Simulation summary

L21 TiMn2Ge(110), 8.2 Å film by PBEsol (remark: doubtful) -> calculated band-gap energy 0.00 eV
monoclinic MoNbAs3 (#12) by HSE06 -> calculated band-gap energy 0.00 eV